Formula; Symmetry; Functional; Lowest optical-branch frequency at the BZ center (negative for an imaginary mode) [1/cm]
tetragonal AgNaS; P4/nmm; MACE-MPA-0 (machine-learned potential); 55.27
tetragonal Pd2ZrSr; P4/mmm; r²SCAN; 61.95